Relaxed structures from a DFT study of these cases:
- bis(ethylcyclopentadienyl)ruthenium adsorbed on a full inhibitor layer of aniline (bound by aniline + OH* → C6H6N* + H2O; 2.7 per nm²) on amorphous MoO3 with 4.1 OH per nm² (a model of molybdenum's native oxide)
- the reaction Ru(EtCp)2 → C14H17Ru* + H* (by C-H scission; Ru(EtCp)2 = bis(ethylcyclopentadienyl)ruthenium) at a full inhibitor layer of aniline (bound by aniline + OH* → C6H6N* + H2O; 2.7 per nm²) on amorphous MoO3 with 4.1 OH per nm² (a model of molybdenum's native oxide)
- the reaction [C6H6N]* + Ru(EtCp)2 → EtCp* + [C6H6N]Ru(EtCp) (Ru(EtCp)2 = bis(ethylcyclopentadienyl)ruthenium) at a full inhibitor layer of aniline (bound by aniline + OH* → C6H6N* + H2O; 2.7 per nm²) on amorphous MoO3 with 4.1 OH per nm² (a model of molybdenum's native oxide)
- the reaction O-H* + Ru(EtCp)2 → O-Ru(EtCp)* + EtCpH (Ru(EtCp)2 = bis(ethylcyclopentadienyl)ruthenium) at a full inhibitor layer of aniline (bound by aniline + OH* → C6H6N* + H2O; 2.7 per nm²) on amorphous MoO3 with 4.1 OH per nm² (a model of molybdenum's native oxide)
- bis(ethylcyclopentadienyl)ruthenium adsorbed on a full inhibitor layer of aniline (bound by aniline + OH* → C6H6N* + H2O; 2.7 per nm²), less one molecule per cell, on amorphous MoO3 with 4.1 OH per nm² (a model of molybdenum's native oxide)
- the reaction O-H* + Ru(EtCp)2 → O-Ru(EtCp)* + EtCpH (Ru(EtCp)2 = bis(ethylcyclopentadienyl)ruthenium) at a full inhibitor layer of aniline (bound by aniline + OH* → C6H6N* + H2O; 2.7 per nm²), less one molecule per cell, on amorphous MoO3 with 4.1 OH per nm² (a model of molybdenum's native oxide)
- the reaction Ru(EtCp)2 → C14H17Ru* + H* (by C-H scission; Ru(EtCp)2 = bis(ethylcyclopentadienyl)ruthenium) at a full inhibitor layer of aniline (bound by aniline + OH* → C6H6N* + H2O; 2.7 per nm²), less one molecule per cell, on amorphous MoO3 with 4.1 OH per nm² (a model of molybdenum's native oxide)
- the reaction [C6H5N]H* + Ru(EtCp)2 → [C6H5N]Ru(EtCp)* + EtCpH (Ru(EtCp)2 = bis(ethylcyclopentadienyl)ruthenium) at a full inhibitor layer of aniline (bound by aniline + OH* → C6H6N* + H2O; 2.7 per nm²), less one molecule per cell, on amorphous MoO3 with 4.1 OH per nm² (a model of molybdenum's native oxide)

They can include metastable forms and reference structures, such as a clean host or a free molecule. Learned potentials proposed many of the starting structures, and made any amorphous part.

A slab (C25H29Mo24N3O72Ru), relaxed in r2SCAN+rVV10 with the first 43 atoms held:
154
Lattice="13 0 0 -6.5 11.2583 0 0 0 32.5" pbc="T T F"
O -2.151 4.494 6
O -0.95 9.185 7.229
O 8.567 1.091 7.396
Mo -2.117 4.834 7.626
O -1.539 6.527 7.747
O 6.435 5.624 7.984
O 9.152 5.327 8.115
O -0.499 4.087 8.322
O 10.257 3.019 8.43
O 5.813 8.746 8.506
O 2.169 2.164 8.592
O 3.189 4.625 8.637
Mo -1.074 8.255 8.609
O 0.763 7.199 8.722
Mo 8.963 1.84 8.828
O 2.924 8.847 8.979
O 7.749 3.328 9.081
Mo 7.602 5.463 9.164
O -2.623 8.65 9.317
O 4.824 2.537 9.488
Mo 2.947 3.269 9.6
O 0.022 9.267 9.84
O 9.829 0.616 9.915
O -0.38 1.605 9.937
O 7.693 7.056 9.885
Mo 1.635 8.255 9.87
Mo -0.291 3.282 9.985
O -5.095 9.765 10.029
O 7.378 1.193 10.089
Mo 6.277 8.704 10.109
O -2.503 11.09 10.23
Mo 6.331 2.698 10.397
O 1.331 3.843 10.587
O 6.424 4.612 10.554
O -1.199 6.78 10.633
O 5.244 7.024 10.683
O 5.21 9.742 10.908
Mo -3.538 9.984 10.949
O 9.081 5.018 10.977
O -1.529 3.874 11.064
O 2.178 7.141 11.236
O 3.85 4.557 11.278
O 2.118 9.838 11.312
O 2.97 2.06 11.49
Mo 9.022 0.243 11.619
O 9.091 2.455 11.73
Mo 4.898 5.77 11.894
O -2.618 8.65 12.005
O 5.981 2.462 12.058
Mo 9.675 4.055 12.283
Mo -1.478 7.244 12.256
O 7.155 8.175 12.276
O -4.12 10.88 12.347
O 10.294 0.181 12.702
O 7.509 0.495 12.819
O 0.182 7.716 12.769
O -2.171 5.792 12.965
O 0.763 1.955 13.103
O 6.144 5.156 13.062
O 3.874 6.62 13.11
Mo 2.7 1.679 13.168
Mo 1.89 6.817 13.229
O 4.541 0.832 13.512
O 11.144 3.157 13.486
O 1.338 5.244 13.491
O 8.601 4.409 13.613
Mo 6.247 1.174 13.924
O 3.2 3.086 13.934
Mo 7.357 8.321 13.992
Mo -0.576 2.284 14.319
O -4.005 8.72 14.339
O 6.623 2.815 14.598
O 1.967 7.589 14.732
O -1.577 7.934 14.738
O 6.301 9.592 14.665
O 2.152 0.703 14.944
Mo 6.769 4.73 14.895
O 7.121 6.744 14.862
O 11.78 0.746 14.997
O 6.458 0.192 15.299
O 0.081 3.222 15.567
O 5.283 4.838 15.649
O 3.714 9.518 15.76
O -2.372 10.429 15.847
H -1.482 10.848 15.769
H 8.556 6.756 16.002
O 10.294 3.356 16.145
Mo -2.502 8.499 16.075
Mo 5.097 10.37 16.104
O 7.937 4.665 16.237
O -3.544 6.734 16.387
Mo -4.312 11.193 16.566
H -0.581 5.084 16.666
O -4.234 9.349 16.899
Mo 9.913 4.781 17.008
H 3.705 7.604 17.015
O 0.422 0.087 17.063
H 10.809 1.376 17.246
H 7.037 9.064 17.283
N -1.251 5.327 17.397
O -1.499 8.325 17.414
N 6.015 9.014 17.415
N 10.605 0.396 17.452
H 8.809 2.334 17.547
H 1.263 6.052 17.527
C 4.462 7.095 17.601
O 3.011 0.873 17.71
C 9.23 0.251 17.793
C 8.4 1.372 17.803
C 5.701 7.692 17.827
H 3.294 5.32 17.853
C 7.055 1.253 18.123
H 6.428 2.137 18.101
C 4.234 5.808 18.073
H 2.818 9.382 18.126
C 2.187 10.262 18.118
C 6.517 0.012 18.438
H 0.307 2.485 18.435
C 0.717 6.233 18.448
C 0.843 10.149 18.434
C -0.652 5.931 18.49
C 6.703 6.981 18.503
O 9.41 4.418 18.587
H 7.672 7.448 18.65
Ru 5.57 10.689 18.604
H 0.432 9.175 18.665
H -1.038 11.172 18.667
C 5.211 5.117 18.776
C 6.454 5.704 18.982
H 5.013 4.113 19.131
H 1.357 3.485 19.436
C 0.552 2.751 19.466
H 7.241 5.163 19.491
H 2.408 6.986 19.514
C 1.348 6.767 19.559
H -2.441 6.037 19.685
C -1.377 6.227 19.653
H 1.896 1.101 19.813
H -0.315 3.241 19.913
C 0.991 1.523 20.256
H 11.028 1.554 20.307
C -0.039 0.448 20.358
C 11.552 0.613 20.389
H 5.333 8.531 20.446
C 5.471 9.603 20.446
H -5.289 9.842 20.374
C 6.729 10.291 20.393
C 4.43 10.575 20.436
H 3.369 10.379 20.461
C 0.631 7.028 20.723
C -0.733 6.76 20.757
H 1.255 1.815 21.28
H 1.128 7.453 21.586
H -1.306 6.979 21.65
